Simulation summary

r²SCAN+rVV10 predicts that Sn2Ag5Te7 (C2) has a plasma frequency ωp of 1.89 eV, a square root of the mean-square Fermi velocity of 3.47 ×10⁵ m/s, a product of electrical resistivity ρ and carrier mean free path λ of 51.5 ×10⁻¹⁶ Ω m², a minimum plasma frequency of 1.56 eV, a largest intraband plasma frequency of 2.07 eV and a ρλ along the most favorable axis of 42.8 ×10⁻¹⁶ Ω m².
r²SCAN predicts that Al10Ru2Hf (Cmcm) has a plasma frequency ωp of 1.93 eV, a square root of the mean-square Fermi velocity of 3.41 ×10⁵ m/s, a product of electrical resistivity ρ and carrier mean free path λ of 48.2 ×10⁻¹⁶ Ω m², a minimum plasma frequency of 1.83 eV, a largest intraband plasma frequency of 2.12 eV and a ρλ along the most favorable axis of 43.3 ×10⁻¹⁶ Ω m².
r²SCAN predicts that Pd8La2Sb (Amm2) has a plasma frequency ωp of 2.89 eV, a square root of the mean-square Fermi velocity of 4.22 ×10⁵ m/s, a product of electrical resistivity ρ and carrier mean free path λ of 26.8 ×10⁻¹⁶ Ω m², a minimum plasma frequency of 2.21 eV, a largest intraband plasma frequency of 3.66 eV and a ρλ along the most favorable axis of 17.2 ×10⁻¹⁶ Ω m².
r²SCAN+rVV10 gives Mn2Rb3S4 (C2/c) a plasma frequency ωp of 1.01 eV, a square root of the mean-square Fermi velocity of 1.66 ×10⁵ m/s, a product of electrical resistivity ρ and carrier mean free path λ of 99.9 ×10⁻¹⁶ Ω m², a minimum plasma frequency of 0.36 eV, a largest intraband plasma frequency of 1.67 eV and a ρλ along the most favorable axis of 44.1 ×10⁻¹⁶ Ω m².
r²SCAN predicts that YPd8 (I4/mmm) has a plasma frequency ωp of 4.68 eV, a square root of the mean-square Fermi velocity of 3.46 ×10⁵ m/s, a product of electrical resistivity ρ and carrier mean free path λ of 10.1 ×10⁻¹⁶ Ω m², a minimum plasma frequency of 4.59 eV, a largest intraband plasma frequency of 4.85 eV and a ρλ along the most favorable axis of 8.99 ×10⁻¹⁶ Ω m².
r²SCAN predicts that Na3PaU2S6 (C2/m) has a plasma frequency ωp of 1.10 eV, a square root of the mean-square Fermi velocity of 1.87 ×10⁵ m/s, a product of electrical resistivity ρ and carrier mean free path λ of 78.9 ×10⁻¹⁶ Ω m², a minimum plasma frequency of 0.12 eV, a largest intraband plasma frequency of 1.35 eV and a ρλ along the most favorable axis of 51.7 ×10⁻¹⁶ Ω m².
r²SCAN gives Gd4BC2Br3 (P21/m) a plasma frequency ωp of 1.85 eV, a square root of the mean-square Fermi velocity of 3.90 ×10⁵ m/s, a product of electrical resistivity ρ and carrier mean free path λ of 59.2 ×10⁻¹⁶ Ω m², a minimum plasma frequency of 0.44 eV, a largest intraband plasma frequency of 2.52 eV and a ρλ along the most favorable axis of 31.1 ×10⁻¹⁶ Ω m².
r²SCAN gives Al4AuBa2Ge3 (P-4m2) a plasma frequency ωp of 3.27 eV, a square root of the mean-square Fermi velocity of 6.18 ×10⁵ m/s, a product of electrical resistivity ρ and carrier mean free path λ of 32.2 ×10⁻¹⁶ Ω m², a minimum plasma frequency of 1.50 eV, a largest intraband plasma frequency of 3.86 eV and a ρλ along the most favorable axis of 23.8 ×10⁻¹⁶ Ω m².
r²SCAN predicts that Ti5Si2P2 (Cmce) has a plasma frequency ωp of 1.96 eV, a square root of the mean-square Fermi velocity of 2.71 ×10⁵ m/s, a product of electrical resistivity ρ and carrier mean free path λ of 37.1 ×10⁻¹⁶ Ω m², a minimum plasma frequency of 1.72 eV, a largest intraband plasma frequency of 2.10 eV and a ρλ along the most favorable axis of 33.0 ×10⁻¹⁶ Ω m².
r²SCAN predicts that RhNbTa2 (P42/mmc) has a plasma frequency ωp of 3.79 eV, a square root of the mean-square Fermi velocity of 4.69 ×10⁵ m/s, a product of electrical resistivity ρ and carrier mean free path λ of 16.7 ×10⁻¹⁶ Ω m², a minimum plasma frequency of 3.70 eV, a largest intraband plasma frequency of 3.83 eV and a ρλ along the most favorable axis of 15.9 ×10⁻¹⁶ Ω m².
r²SCAN predicts that SnIn12Mg6 (R-3m) has a plasma frequency ωp of 5.10 eV, a square root of the mean-square Fermi velocity of 7.62 ×10⁵ m/s, a product of electrical resistivity ρ and carrier mean free path λ of 15.2 ×10⁻¹⁶ Ω m², a minimum plasma frequency of 4.90 eV, a largest intraband plasma frequency of 5.20 eV and a ρλ along the most favorable axis of 14.9 ×10⁻¹⁶ Ω m².
r²SCAN+rVV10 gives Ba4AlSb4 (P42/nmc) a plasma frequency ωp of 1.69 eV, a square root of the mean-square Fermi velocity of 2.53 ×10⁵ m/s, a product of electrical resistivity ρ and carrier mean free path λ of 45.3 ×10⁻¹⁶ Ω m², a minimum plasma frequency of 1.63 eV, a largest intraband plasma frequency of 1.71 eV and a ρλ along the most favorable axis of 44.0 ×10⁻¹⁶ Ω m².
r²SCAN predicts that InPd5Si (P4/mmm) has a plasma frequency ωp of 5.34 eV, a square root of the mean-square Fermi velocity of 8.00 ×10⁵ m/s, a product of electrical resistivity ρ and carrier mean free path λ of 14.4 ×10⁻¹⁶ Ω m², a minimum plasma frequency of 5.28 eV, a largest intraband plasma frequency of 5.48 eV and a ρλ along the most favorable axis of 12.8 ×10⁻¹⁶ Ω m².
r²SCAN predicts that ZnRh2Sc6 (Immm) has a plasma frequency ωp of 1.52 eV, a square root of the mean-square Fermi velocity of 1.32 ×10⁵ m/s, a product of electrical resistivity ρ and carrier mean free path λ of 31.0 ×10⁻¹⁶ Ω m², a minimum plasma frequency of 1.26 eV, a largest intraband plasma frequency of 1.80 eV and a ρλ along the most favorable axis of 23.4 ×10⁻¹⁶ Ω m².
r²SCAN gives Yb2Ge (Pnma) a plasma frequency ωp of 0.94 eV, a square root of the mean-square Fermi velocity of 1.57 ×10⁵ m/s, a product of electrical resistivity ρ and carrier mean free path λ of 115 ×10⁻¹⁶ Ω m², a minimum plasma frequency of 0.77 eV, a largest intraband plasma frequency of 1.04 eV and a ρλ along the most favorable axis of 94.4 ×10⁻¹⁶ Ω m².
r²SCAN gives IrCoFe (I4mm) a plasma frequency ωp of 6.03 eV, a square root of the mean-square Fermi velocity of 5.80 ×10⁵ m/s, a product of electrical resistivity ρ and carrier mean free path λ of 9.02 ×10⁻¹⁶ Ω m², a minimum plasma frequency of 5.41 eV, a largest intraband plasma frequency of 6.31 eV and a ρλ along the most favorable axis of 7.87 ×10⁻¹⁶ Ω m².
r²SCAN predicts that LaGe2 (Cmmm) has a plasma frequency ωp of 5.16 eV, a square root of the mean-square Fermi velocity of 6.73 ×10⁵ m/s, a product of electrical resistivity ρ and carrier mean free path λ of 13.7 ×10⁻¹⁶ Ω m², a minimum plasma frequency of 3.68 eV, a largest intraband plasma frequency of 6.82 eV and a ρλ along the most favorable axis of 8.76 ×10⁻¹⁶ Ω m².
r²SCAN gives NaCl-type ScP a plasma frequency ωp of 2.71 eV, a square root of the mean-square Fermi velocity of 7.21 ×10⁵ m/s and a product of electrical resistivity ρ and carrier mean free path λ of 48.9 ×10⁻¹⁶ Ω m².
r²SCAN predicts that La4Rh2Ag (Cc) has a plasma frequency ωp of 1.58 eV, a square root of the mean-square Fermi velocity of 1.77 ×10⁵ m/s, a product of electrical resistivity ρ and carrier mean free path λ of 38.4 ×10⁻¹⁶ Ω m², a minimum plasma frequency of 1.35 eV, a largest intraband plasma frequency of 1.87 eV and a ρλ along the most favorable axis of 29.7 ×10⁻¹⁶ Ω m².
r²SCAN predicts that Ti6SiTe2 (P-62m) has a plasma frequency ωp of 1.44 eV, a square root of the mean-square Fermi velocity of 1.48 ×10⁵ m/s, a product of electrical resistivity ρ and carrier mean free path λ of 39.6 ×10⁻¹⁶ Ω m², a minimum plasma frequency of 1.25 eV, a largest intraband plasma frequency of 1.77 eV and a ρλ along the most favorable axis of 28.0 ×10⁻¹⁶ Ω m².
r²SCAN predicts that AuCu2Pt8 (C2/m) has a plasma frequency ωp of 3.51 eV, a square root of the mean-square Fermi velocity of 2.64 ×10⁵ m/s, a product of electrical resistivity ρ and carrier mean free path λ of 12.7 ×10⁻¹⁶ Ω m², a minimum plasma frequency of 3.14 eV, a largest intraband plasma frequency of 3.90 eV and a ρλ along the most favorable axis of 11.6 ×10⁻¹⁶ Ω m².
r²SCAN+rVV10 gives Y4GeSb2As (P2/m) a plasma frequency ωp of 3.26 eV, a square root of the mean-square Fermi velocity of 5.85 ×10⁵ m/s, a product of electrical resistivity ρ and carrier mean free path λ of 28.7 ×10⁻¹⁶ Ω m², a minimum plasma frequency of 3.03 eV, a largest intraband plasma frequency of 3.37 eV and a ρλ along the most favorable axis of 26.9 ×10⁻¹⁶ Ω m².
r²SCAN gives CaGe (Cmcm) a plasma frequency ωp of 2.41 eV, a square root of the mean-square Fermi velocity of 3.74 ×10⁵ m/s, a product of electrical resistivity ρ and carrier mean free path λ of 35.0 ×10⁻¹⁶ Ω m², a minimum plasma frequency of 1.61 eV, a largest intraband plasma frequency of 2.94 eV and a ρλ along the most favorable axis of 27.9 ×10⁻¹⁶ Ω m².
r²SCAN+rVV10 gives ThAc2LaP4 (P2/m) a plasma frequency ωp of 3.40 eV, a square root of the mean-square Fermi velocity of 7.10 ×10⁵ m/s, a product of electrical resistivity ρ and carrier mean free path λ of 30.3 ×10⁻¹⁶ Ω m², a minimum plasma frequency of 3.32 eV, a largest intraband plasma frequency of 3.46 eV and a ρλ along the most favorable axis of 29.2 ×10⁻¹⁶ Ω m².